First-principles data

[r²SCAN] Cs2BaCdF6 (Fm-3m, no. 225), no spin: mass density = 4.87 g/cm^3, atomization energy per atom = 4.13 eV/atom
[r²SCAN] FeNiPt2 (I4/mmm, no. 139): mass density = 15.50 g/cm^3, energy relative to competing phases = 17 meV per atom, atomization energy per atom = 5.46 eV/atom, Fermi-level density of states = 0.85 per eV per atom [experiment: FeNiPt2 (ferronickelplatinum, P4/mmm): density 15.39 g/cm³]
[PBE] La2MgSnO6 (P21/c): mass density = 6.42 g/cm^3, energy relative to competing phases = 11 meV per atom, atomization energy per atom = 5.97 eV/atom
[r²SCAN] LiTiNiAl (F-43m, no. 216): mass density = 4.55 g/cm^3, energy relative to competing phases = -46 meV per atom, atomization energy per atom = 4.11 eV/atom
[r²SCAN] Ba2CoRuO6 (P6_3mc, no. 186): mass density = 6.71 g/cm^3, energy relative to competing phases = 8 meV per atom, atomization energy per atom = 5.29 eV/atom
[r²SCAN] lithium strontium vanadate (C2/m, no. 12): mass density = 3.86 g/cm^3, atomization energy per atom = 5.62 eV/atom
[r2SCAN+rVV10] Pb5Bi2O8 (P4mm, no. 99): mass density = 8.36 g/cm^3, atomization energy per atom = 4.11 eV/atom
[r²SCAN] Rb2FeO3 (C2/c): mass density = 4.54 g/cm^3, atomization energy per atom = 4.07 eV/atom